Computed values

Calculations on Fe3 N4 Zn1 (No. 215) with DFT-r2SCAN yield a mean atomic volume of 10.9 Å^3/atom. With r²SCAN+U, we obtain for Sr2HfTiO6 (P21/c) a heat of formation of -3.59 eV atom⁻¹. With DFT-r2SCAN, we obtain for a (107)-oriented Cu2 Ni2 Zn3 surface (No. 139) (remark: on (107), nearest to Ni) a r²SCAN barrier height E_b for dissociative chemisorption of gaseous H2 of 0.1 eV. Calculations on As1 Cs3 Se3 W1 (No. 62) with DFT-r2SCAN yield a ρ of 4.67 g/cc, a decomposition energy (negative if stable) of -23 meV/atom and a cohesive energy E_c of 3.55 eV atom⁻¹.